r2SCAN run on Mn11Sn8 (Pnma), (100) surface (remark: on the Mn side of (100), next to Mn) finished: H₂ dissociated-state energy with the fragments next to each other (r2SCAN meta-GGA) = -0.92 eV